First-principles data

YMnIr (space group Imma, no. 74) was studied in DFT-r2SCAN, where its computed band gap equals 0.00 eV. A (10-11) slab of MnFe3Si4 (space group R3, no. 146) was studied in DFT-r2SCAN, where its surface energy equals 1.95 J/m². Within DFT-r2SCAN, Ti8C4O3 (space group C2/m, no. 12) is found to have a computed band gap of 0.00 eV. The (20-1) surface of Cu5Sn2Te7 (space group C2) was studied in RPBE, where its work function equals 4.77 eV. Within r2SCAN+rVV10, a (100) slab of ordered Mg0.5Zn0.5SiAs2 (space group I-4, no. 82) is found to have a surface energy of 0.98 J/m². Sc8C4N (space group C2/m, no. 12) was studied in DFT-r2SCAN, where its volume equals 15.9 Å³ per atom. Within DFT-r2SCAN, MnFeAl (space group Pmmm, no. 47) is found to have a largest atomic moment of 3.42 μB, a magnetisation of 1.65 T, a size of the spin polarisation at Fermi level of 29 % and a lead of parallel spins over the best other order of 7 meV per magnetic atom. CuCdGaTe3 (space group Cm, no. 8) was studied in DFT-HSE06, where its formation energy equals -0.46 eV per atom. BiTi7Si8O28 (space group C2) was studied in DFT-HSE06, where its computed band gap equals 2.89 eV. A (10-17) slab of NaNdS2 (space group R-3m, no. 166) was studied in r2SCAN+rVV10, where its surface energy equals 0.64 J/m². Al4SiC4 (space group P6_3cm, no. 185) was studied in DFT-r2SCAN, where its magnetic moment equals 0.00 μB per atom. monazite-type LaAsO4 was studied in a fit to the RPA's screening (on r2SCAN's bands), where its inverse range of the screening equals 1.41 Å⁻¹. Ti5Si4 (space group P4_12_12, no. 92) (temperature: 1600) was studied in PET-MAD, where its difference between the largest and the smallest expansion along the cell's axes, from 300 K to 1600 K, in dynamics under a universal potential equals 0.6 10⁻⁶/K. Within DFT-HSE06, Mg3MoN4 (space group Pmn2_1, no. 31) is found to have a computed band gap of 4.34 eV. Within r2SCAN+U, at the ground state's structure, LaP3O9 (space group C222_1, no. 20) is found to have an estimated depth of Ce³⁺'s 5d level below the conduction band of 1.30 eV. K2AuP (space group Cmcm) was studied in r2SCAN+rVV10, where its magnetic moment equals 0.00 μB per atom.